Calculated properties

TiSiN$_2$O in Cc, no. 9, at 4 GPa
functional: GGA-PBEsol
remark: doubtful
electron effective mass: 3.22 m₀

RuWN$_2$ in P6$_3$/mmc, no. 194
functional: WC
electronic DOS in a window of about ±0.2 eV centered on the Fermi energy: 0.713 states/eV per atom

t-hafnium dioxide
functional: MACE-MPA-0 (machine-learned potential)
total energy with respect to the Pbca structure: 38.75 meV atom⁻¹

Ge$_2$SeTe in R$\bar{3}$m, no. 166
functional: GGA-PBE
remark: doubtful: the gap is so narrow that the bands may be inverted
direction-averaged hole mass m$_h$ (harmonic mean): 0.040 m₀

MnPdF4 in Cmmm, spins alternating (110) planes
functional: GGA-PBEsol
atomic volume: 13 Å^3/atom

VMoTe$_2$Se$_2$ in P3m1, no. 156
functional: LDA
atomic volume: 22 Å^3/atom

Na6S5O in P31m
functional: GGA-PBEsol
remark: without LO-TO splitting
top zone-centre optical mode: 675 cm-1

Zn$_2$Cd$_3$S$_3$Se$_2$ in R3m, no. 160
functional: GGA-PBEsol
heat of formation: -0.6 eV atom⁻¹

HfAl$_2$MgO$_6$ in R32, no. 155
functional: GGA-PBE
heat of formation: -2.9 eV atom⁻¹

HfZrO4 in P-4m2, +4.5% biaxial strain in the (001) plane
functional: GGA-PBEsol
atomic volume: 12 Å^3/atom

TiRuSrBaO$_6$ in F$\bar{4}$3m, no. 216
functional: GGA-PBE
theoretical energy gap: 0.0 eV

shandite-type SnInCo$_3$S$_2$
functional: HSE06
theoretical energy gap: 0.9 eV

B$_3$P$_2$As in I$\bar{4}$m2, no. 119, -1% uniaxial strain along [100]
functional: r2SCAN+D3(BJ)
atomic volume: 12 Å^3/atom

HgMgH$_3$F in Amm2, no. 38
functional: GGA-PBE
theoretical smallest direct gap: 0.573 eV

Ca2SnO4 in Pbam
functional: HSE06@PBE
theoretical energy gap: 4.2 eV
observed: band gap = 5.05 eV

Pd$_2$SrAs$_2$ in I4/mmm, no. 139
functional: MACE-MPA-0 (machine-learned potential)
atomic volume: 20 Å^3/atom